{"compound": "Sr4VMoO8", "space_group": "C2/m, monoclinic", "method": "r2SCAN+U", "shear modulus [GPa]": 77.9, "E [GPa]": 196, "Poisson's ratio": 0.26, "mass density [g/cm^3]": 5.38, "bulk modulus [GPa]": 134, "universal elastic anisotropy index": 0.13}
{"compound": "SrLa2Zn6", "space_group": "P6/mmm", "method": "r²SCAN", "shear modulus [GPa]": 16.0, "E [GPa]": 43.3, "Poisson's ratio": 0.36, "mass density [g/cm^3]": 6.00, "bulk modulus [GPa]": 47.0, "universal elastic anisotropy index": 1.5}
{"compound": "fluorite-type PtGa2", "space_group": "Fm-3m", "method": "r²SCAN", "shear modulus [GPa]": 23.4, "E [GPa]": 66.3, "Poisson's ratio": 0.42, "mass density [g/cm^3]": 10.6, "bulk modulus [GPa]": 135, "universal elastic anisotropy index": 0.56}
{"compound": "LiYbPb", "space_group": "P-6m2, hexagonal", "method": "r²SCAN", "shear modulus [GPa]": 34.2, "E [GPa]": 79.2, "Poisson's ratio": 0.16, "mass density [g/cm^3]": 8.69, "bulk modulus [GPa]": 38.5, "universal elastic anisotropy index": 0.03}
{"compound": "Pd4Zn3Al2", "space_group": "C2/m", "method": "r²SCAN", "shear modulus [GPa]": 52.3, "E [GPa]": 141, "Poisson's ratio": 0.35, "mass density [g/cm^3]": 8.84, "bulk modulus [GPa]": 152, "universal elastic anisotropy index": 1.7}
{"compound": "Ag5O2(PO4)2", "space_group": "P-1, triclinic", "method": "r²SCAN", "shear modulus [GPa]": 22.8, "E [GPa]": 60.6, "Poisson's ratio": 0.33, "mass density [g/cm^3]": 5.51, "bulk modulus [GPa]": 41.9, "universal elastic anisotropy index": 6.0}
{"compound": "NbAsO4", "space_group": "P-1, triclinic", "method": "r2SCAN+rVV10", "shear modulus [GPa]": 32.8, "E [GPa]": 80.9, "Poisson's ratio": 0.23, "mass density [g/cm^3]": 4.74, "bulk modulus [GPa]": 22.9, "universal elastic anisotropy index": 8.5}
{"compound": "apatite-type barium bromide phosphate", "method": "r²SCAN", "shear modulus [GPa]": 30.9, "E [GPa]": 79.9, "Poisson's ratio": 0.29, "mass density [g/cm^3]": 4.87, "bulk modulus [GPa]": 63.9, "universal elastic anisotropy index": 0.08}
{"compound": "Chevrel-phase Mo3Se4", "method": "r²SCAN", "shear modulus [GPa]": 20.5, "E [GPa]": 50.5, "Poisson's ratio": 0.23, "mass density [g/cm^3]": 6.45, "bulk modulus [GPa]": 31.5, "universal elastic anisotropy index": 4.5, "measured": "density = 6.81 g/cm³ (rhombohedral Chevrel phase)"}
{"compound": "Rb2PaUS6", "space_group": "Fm-3m, cubic", "method": "r2SCAN+rVV10", "shear modulus [GPa]": 34.5, "E [GPa]": 88.6, "Poisson's ratio": 0.28, "mass density [g/cm^3]": 4.88, "bulk modulus [GPa]": 68.5, "universal elastic anisotropy index": 1.9}
{"compound": "Sr3InO", "space_group": "C2/c, monoclinic", "method": "r2SCAN+rVV10", "shear modulus [GPa]": 12.3, "E [GPa]": 32.2, "Poisson's ratio": 0.31, "mass density [g/cm^3]": 4.11, "bulk modulus [GPa]": 28.1, "universal elastic anisotropy index": 1.9}
{"compound": "Ba2Sr2PdAu2", "space_group": "C2/m, monoclinic", "method": "r²SCAN", "shear modulus [GPa]": 9.8, "E [GPa]": 26.1, "Poisson's ratio": 0.34, "mass density [g/cm^3]": 6.18, "bulk modulus [GPa]": 26.8, "universal elastic anisotropy index": 0.95}
{"compound": "V2(PO4)3", "space_group": "P-1", "method": "r2SCAN+U", "shear modulus [GPa]": 46.0, "E [GPa]": 111, "Poisson's ratio": 0.20, "mass density [g/cm^3]": 2.99, "bulk modulus [GPa]": 60.7, "universal elastic anisotropy index": 0.96}
{"compound": "YCuAl", "space_group": "P-62m, hexagonal", "method": "r²SCAN", "shear modulus [GPa]": 46.9, "E [GPa]": 120, "Poisson's ratio": 0.27, "mass density [g/cm^3]": 5.22, "bulk modulus [GPa]": 87.8, "universal elastic anisotropy index": 0.52}
{"compound": "CaRhIr2B2", "space_group": "Cmmm, orthorhombic", "method": "r²SCAN", "shear modulus [GPa]": 130, "E [GPa]": 329, "Poisson's ratio": 0.26, "mass density [g/cm^3]": 11.5, "bulk modulus [GPa]": 231, "universal elastic anisotropy index": 0.09}
{"compound": "Ti2MoAl", "space_group": "Fm-3m", "method": "r²SCAN", "shear modulus [GPa]": 52.8, "E [GPa]": 143, "Poisson's ratio": 0.35, "mass density [g/cm^3]": 5.72, "bulk modulus [GPa]": 158, "universal elastic anisotropy index": 0.03}
{"compound": "Sr2CaSbN", "space_group": "P4/mmm, tetragonal", "method": "r2SCAN+rVV10", "shear modulus [GPa]": 46.0, "E [GPa]": 108, "Poisson's ratio": 0.17, "mass density [g/cm^3]": 4.50, "bulk modulus [GPa]": 55.4, "universal elastic anisotropy index": 0.08}
{"compound": "LaGa2Al2", "space_group": "P4/nmm, tetragonal", "method": "r²SCAN", "shear modulus [GPa]": 31.6, "E [GPa]": 83.0, "Poisson's ratio": 0.31, "mass density [g/cm^3]": 5.36, "bulk modulus [GPa]": 73.1, "universal elastic anisotropy index": 1.2}
{"compound": "Sc4Ru7Si6", "space_group": "Im-3m, cubic", "method": "r²SCAN", "shear modulus [GPa]": 90.1, "E [GPa]": 232, "Poisson's ratio": 0.29, "mass density [g/cm^3]": 6.87, "bulk modulus [GPa]": 183, "universal elastic anisotropy index": 0.01}
{"compound": "La2CoNi3", "space_group": "R-3m, rhombohedral", "method": "r²SCAN", "shear modulus [GPa]": 23.9, "E [GPa]": 66.1, "Poisson's ratio": 0.38, "mass density [g/cm^3]": 8.70, "bulk modulus [GPa]": 93.3, "universal elastic anisotropy index": 0.21}
{"compound": "Mg2Pt", "space_group": "I4/mcm, tetragonal", "method": "r²SCAN", "shear modulus [GPa]": 43.3, "E [GPa]": 109, "Poisson's ratio": 0.26, "mass density [g/cm^3]": 7.21, "bulk modulus [GPa]": 76.0, "universal elastic anisotropy index": 1.2}
{"compound": "MnPd5P", "space_group": "P4/mmm, tetragonal", "method": "r²SCAN", "shear modulus [GPa]": 63.4, "E [GPa]": 169, "Poisson's ratio": 0.33, "mass density [g/cm^3]": 9.83, "bulk modulus [GPa]": 170, "universal elastic anisotropy index": 0.56}
{"compound": "MnFeF5", "space_group": "C2/c", "method": "r2SCAN+U", "shear modulus [GPa]": 31.4, "E [GPa]": 83.6, "Poisson's ratio": 0.33, "mass density [g/cm^3]": 3.71, "bulk modulus [GPa]": 82.8, "universal elastic anisotropy index": 4.0}
{"compound": "Mg2Ti4CN", "space_group": "P-3m1, trigonal", "method": "r²SCAN", "shear modulus [GPa]": 69.3, "E [GPa]": 172, "Poisson's ratio": 0.24, "mass density [g/cm^3]": 3.67, "bulk modulus [GPa]": 108, "universal elastic anisotropy index": 0.99}